Task: estimate the DFT-LDA result for Be1 Ge2 Mg1 P4 (C2, No. 5).
Answer: MgGeP2–BeGeP2 mixing energy (I-42d endmembers as reference) 44.92 meV atom⁻¹